At the GGA-PBEsol level, the La-Au-Ga compound LaAuGa₂ (C2/m) shows an average DOS within approximately ±0.4 eV of the Fermi level of 0.468 states/eV per atom.

At the GGA-PBEsol level, a neutral Nb-on-Ti antisite (site 2 of 2) in NbWTi2O8 (Cmm2) (24-atom cell) shows an average DOS within approximately ±0.4 eV of the Fermi level of 0.477 states/eV per atom.

At the vdW-DF2 level, a silicon atom occupying a gallium lattice site (Si(Ga)) in Ba-Pd-Ga compound BaPd₃Ga₂ (P6/mmm) (1 in 12) shows an average DOS within approximately ±0.4 eV of the Fermi level of 0.378 states/eV per atom.

According to HSE12s, the neutral bismuth vacancy (V(Bi)) (next to 3 Al and 1 Ga) in Ga-Al-Bi compound GaAlBi₂ (R3m) (28-atom cell) has an average DOS within approximately ±0.4 eV of the Fermi level of 0.324 states/eV per atom.

According to HSEsol, W substituting for Ta in Ta2GaC MAX phase (P63/mmc) (1 in 16) has an average DOS within approximately ±0.4 eV of the Fermi level of 0.282 states/eV per atom.

According to HSE06, a tin atom occupying an antimony lattice site (Sn(Sb)) in titanium niobium antimonide TiNb₂Sb (P4₂/mmc) (1 in 8) has an average DOS within approximately ±0.4 eV of the Fermi level of 0.814 states/eV per atom.

At the GGA-PBEsol level, Ba4Zn3AgPb4 (Imm2) shows an average DOS within approximately ±0.4 eV of the Fermi level of 0.557 states/eV per atom and a BaZnPb–BaAgPb mixing energy (P63/mmc endmembers as reference) of -7.371 meV per atom.

At the r2SCAN+D3(BJ) level, a titanium atom occupying an indium lattice site (Ti(In)) (site 2 of 2) in indium telluride In₃Te₄ (R3̄m) (1 in 12) shows an average DOS within approximately ±0.4 eV of the Fermi level of 0.290 states/eV per atom.